Calculated properties

Compound & Symmetry & System & Method & Remark & Energy difference E − E$_{FM}$ (reference initialized as FM) [meV per V atom] \\
\hline
V$_4$Se$_7$S & P3m1 & antiferromagnetic order between adjacent (0001) planes & DFT (LDA) & doubtful: it includes the strain energy of another functional's geometry & 2.62 \\